r2SCAN predicts that rhombohedral ReRbF$_{6}$ in R$\bar{3}$m has a theoretical density of 4.84 g/cc, a decomposition energy (negative if stable) of -49 meV per atom and an atomisation energy per atom of 4.34 eV/atom.
r2SCAN gives L10 IrV in P4/mmm a theoretical density of 14.71 g/cc, a decomposition energy (negative if stable) of 42 meV per atom, an atomisation energy per atom of 6.46 eV/atom and an electronic density of states at the Fermi level N(E$_{F}$) of 0.78 per eV per atom.
r2SCAN gives hexagonal MgS in P6$_{3}$/mmc a formation energy from the elements of -1.63 eV/atom. In the lab, MgS (Fm-3m) shows a formation enthalpy of -84.39 kcal/mol (298 K).
r2SCAN+U predicts that monoclinic VMnCuO$_{5}$ in C2/c has an average volume per atom of 11.8 Å³/atom.